DFT results

Sr4Ag4AsPBi2 (P3m1) (periodic 2/2 multilayer) was studied in HSE06 (remark: doubtful: it includes the strain energy of another functional's geometry), where its ΔHf equals -0.73 eV/atom. Y3AlC (Pm-3m) was studied in MACE-MPA-0 (machine-learned potential), where its ΔHf equals -0.45 eV/atom. MoReVNbB4 (Amm2) (periodic 2/2 multilayer) was studied in PBEsol, where its ΔHf equals -0.64 eV/atom. Within BEEF-vdW, Mn2PdCo (R-3m) is found to have a ΔHf of 0.06 eV/atom. Within BEEF-vdW, Pt3Pd3Nb2 (Pmmn) (periodic 2/2 multilayer) (remark: doubtful: it includes the strain energy of another functional's geometry) is found to have a ΔHf of -0.51 eV/atom. Ga2ZnCoSc4 (R-3m) was studied in PBEsol, where its ΔHf equals -0.52 eV/atom. SnNi2Co2U (Imm2) (periodic 1/1 multilayer) was studied in r2SCAN (remark: doubtful: it includes the strain energy of another functional's geometry), where its ΔHf equals -0.05 eV/atom. MnCrAs2 (Pmn21) was studied in HSE06 (remark: doubtful: it relaxed to a cell whose proportions differ from the given one's by over 8%), where its ΔHf equals -0.43 eV/atom. Within LDA, AgHf (P4/nmm) (remark: doubtful: it includes the strain energy of another functional's geometry) is found to have a ΔHf of -0.14 eV/atom. Within PET-OMAD-S (machine-learned potential), trititanium aluminide (P63/mmc) is found to have a ΔHf of -0.28 eV/atom. In the lab, it shows a formation enthalpy of -23.5 kcal/mol, or -0.255 eV/atom (298 K). RuMnAs2P2 (P2) (periodic 2/2 multilayer) was studied in PET-OMat-S (machine-learned potential), where its ΔHf equals -0.37 eV/atom. Within r2SCAN, HgAuCsTeSe (Aem2) (periodic 1/1 multilayer) is found to have a ΔHf of -0.62 eV/atom.